Calculated properties

| Compound | Symmetry | Case | Theory | Remark | Result | experiment |
|---|---|---|---|---|---|---|
| tetragonal Pt6ZnSb | P4/mmm | -1.2% biaxial strain parallel to (001) | PET-OMat-S (machine-learned potential) | - | strain energy E_s 3.015 meV atom⁻¹; mean biaxial stress (tension positive) -2.615 GPa | - |
| VHfS4 | I-4 | spins ferromagnetic | r²SCAN | doubtful: the average over energy may be far from the value at the Fermi level itself, and can even change the other way | mean density of states in a window of roughly ±0.4 eV centred on E_F 0.278 states/eV per atom | - |
| BaCaAl4Se4Te4 | C222 | - | HSE12 | - | computed band gap 3.1 eV | - |
| tetragonal YFeB | P4/nmm | +2% biaxial strain parallel to (001) | PBEsol+DMFT | - | maximum PM-phase persistent d-shell moment 0.371 Bohr magnetons; largest instantaneous d-electron local moment 1.726 Bohr magnetons; mass enhancement factor 1.281 | - |
| triclinic C9H4Cl3IO | P-1 | - | r²SCAN+D3(BJ) | doubtful | CBM effective mass 2.50 m_0 | - |
| cubic TaTiW2 | Fm-3m | - | HSE06 | - | mean density of states in a window of roughly ±0.4 eV centred on E_F 0.936 states/eV per atom | - |
| NiAs-type aluminium arsenide | P6_3/mmc | uniaxial strain ε = +2% along [0001] | r²SCAN | - | cell parameter a 3.738 Å; unit cell dimension c 6.020 Å; density ρ 4.646 g/cc; average nearest-neighbor distance 2.631 Å; minimum first-shell distance around Al 2.631 Å; d_max from Al to its first coordination shell 2.631 Å | unstrained AlAs (zincblende, F-43m): density = 3.76 g/cm³ |
| tetragonal V5Ru3 | P4/mmm | +2.25% biaxial strain parallel to (001) | r²SCAN | - | cell parameter a 3.031 Å; unit cell dimension c 11.85 Å; density ρ 8.512 g/cc; average nearest-neighbor distance 2.595 Å; minimum first-shell distance around Ru 2.608 Å; d_max from Ru to its first coordination shell 2.618 Å | - |